Computed values

Li2ZrTeO6 in R3, neutral Zr vacancy, 40-atom cell by DFT (PBE) => cell spin magnetic moment 4 μB, maximum site-projected spin moment 0.531 μB
Ba2 In1 Te5 Y1 in No. 4, neutral Ba-site vacancy (site 2 of 2), 36 atoms per supercell by r2SCAN meta-GGA (remark: doubtful: the moment doesn't fit the electron count, so bands are partly filled on this k-mesh) => cell spin magnetic moment 1.306 μB, maximum site-projected spin moment 0.314 μB
magnesium monosulfide in No. 186, In-for-Mg substitution (site 1 of 2), 1/16 substitution by r²SCAN+rVV10 (remark: doubtful: the moment doesn't fit the electron count, so bands are partly filled on this k-mesh) => cell spin magnetic moment 0.778 μB, maximum site-projected spin moment 0.166 μB
MnSeO4 in Cmcm, neutral Mn-on-Se antisite, 36-atom cell by DFT (PBEsol) (remark: not the ground state) => cell spin magnetic moment 31 μB, maximum site-projected spin moment 3.838 μB
Al1 B3 P4 in No. 115, neutral P-site vacancy (next to 2 B), 32 atoms per supercell by PBEsol+D3(BJ) => cell spin magnetic moment 0.958 μB, maximum site-projected spin moment 0.054 μB
WMoS4 in P-6m2, Re substituting for Mo, 1 in 4 by DFT-LDA (remark: doubtful) => cell spin magnetic moment 0.013 μB, maximum site-projected spin moment 0.005 μB
Ge2 Si3 Sn1 in No. 156, neutral H in an interstitial position, 24 atoms per supercell by optB86b-vdW (remark: doubtful) => cell spin magnetic moment 0.209 μB, maximum site-projected spin moment 0.019 μB
pyrochlore In2Mn2O7, neutral Mn-site vacancy, 44 atoms per supercell by DFT (PBEsol) => cell spin magnetic moment 17 μB, maximum site-projected spin moment 2.788 μB
Al3 As6 Ga2 In1 in No. 6, Pb-for-Ga substitution (site 1 of 2), 1/4 substitution by RPBE+D3 (remark: doubtful) => cell spin magnetic moment 0.002 μB, maximum site-projected spin moment 0.000 μB
wurtzite zinc monoselenide, Fe-for-Zn substitution, doped with 12.5% iron and biaxially strained by +2% in the (0001) plane by DFT (PBE) => cell spin magnetic moment 4 μB, maximum site-projected spin moment 3.304 μB
Cd3Zn2S3Se2 in Cm, neutral Cd vacancy (site 1 of 3), 30-atom cell by DFT (PBEsol) (remark: doubtful: the moment doesn't fit the electron count, so bands are partly filled on this k-mesh) => cell spin magnetic moment 0.636 μB, maximum site-projected spin moment 0.080 μB
orthorhombic Ba2SiO4 in Pnma, neutral Ba vacancy (20-fold site), 28-atom cell by DFT (PBEsol) => cell spin magnetic moment 2 μB, maximum site-projected spin moment 0.326 μB
Al3 As4 Ga3 P2 in No. 156, Ti-for-Ga substitution (site 3 of 3), 1/9 substitution by DFT (PBEsol) (remark: doubtful) => cell spin magnetic moment 1 μB
Mo1 O6 Sr2 Zn1 in No. 87, Ta-for-Mo substitution, 1/4 substitution by r²SCAN+D3(BJ)-ATM (remark: doubtful) => cell spin magnetic moment 1 μB
O4 Si1 Sn1 in No. 65, B-for-Si substitution, 1/4 substitution by DFT (PBE) (remark: doubtful) => cell spin magnetic moment 0.235 μB, maximum site-projected spin moment 0.067 μB
manganese monosulfide in No. 166, Ag-for-Mn substitution, 1/14 substitution by DFT (PBEsol) => cell spin magnetic moment 4.001 μB, maximum site-projected spin moment 4.036 μB
lithium hexafluoroaurate in No. 148, Cd-for-Au substitution, 1/4 substitution by WC => cell spin magnetic moment 3 μB, maximum site-projected spin moment 0.385 μB
K3 Nb2 O9 Ta1 in No. 38, neutral H in an interstitial position, 30 atoms per supercell by DFT (PBEsol) (remark: doubtful) => cell spin magnetic moment 0.118 μB, maximum site-projected spin moment 0.021 μB
Al3 Ga1 O6 in No. 146, Si-for-Al substitution (site 3 of 3), doped with 16.7% silicon by HSE06 hybrid DFT (remark: doubtful) => cell spin magnetic moment 0.987 μB, maximum site-projected spin moment 0.438 μB
Mo4 S5 Te3 in No. 156, vanadium-for-Mo substitution (site 4 of 4), 1/16 substitution by PBE+D3(BJ) (remark: doubtful) => cell spin magnetic moment 0.163 μB, maximum site-projected spin moment 0.051 μB
Mo1 Se1 Te1 in No. 187, As-for-Se substitution, doped with 25% arsenic by DFT-LDA (remark: doubtful) => cell spin magnetic moment 0.000 μB, maximum site-projected spin moment 0.000 μB
magnesium chromite in No. 227, Mn-for-Cr substitution, doped with 25% manganese by r2SCAN meta-GGA (remark: not the ground state) => cell spin magnetic moment 13 μB, maximum site-projected spin moment 3.757 μB
rocksalt calcium monoselenide in No. 225, neutral Li in an interstitial position, 32 atoms per supercell by DFT (PBE) (remark: doubtful) => cell spin magnetic moment 0.000 μB, maximum site-projected spin moment 0.000 μB
Ga1 In3 Se4 in No. 156, Bi-for-Se substitution (site 3 of 4), 1/16 substitution by PW91 (remark: doubtful: the moment doesn't fit the electron count, so bands are partly filled on this k-mesh) => cell spin magnetic moment 0.555 μB, maximum site-projected spin moment 0.122 μB